First-principles data

compound  symmetry  functional  remark  result
Al3Ru4Mo  #123  LDA  -  formation energy -0.54 eV/atom
InBPSb  #25  r²SCAN  without LO-TO splitting  highest zone-center phonon frequency 771 cm-1